Simulation summary

bare TiN(100) surface, reaction ZnEt* → Zn* + Et* (further dissociation; following ZnEt2 → ZnEt* + Et*; the grafted Zn is bonded to one N of the surface), 1.16 nm² surface cell / r2SCAN+rVV10 / TS bond length of the Zn–C bond that is cleaved: 2.41 Å / lower bound on the imaginary vibrational wavenumber of the transition state: 46 cm^-1